Calculated properties

Calculations on As at the Σ19 (116)[1-10] STGB in bcc Mo (solute on the Mo site 0.9 Å away from the interface plane, boundary area of 0.61 nm² per solute atom) with r²SCAN (remark: this method missed its lab check) yield an E_seg vs. substitutional solute in bulk Mo (E_seg < 0: segregation favored) of -1.70 eV.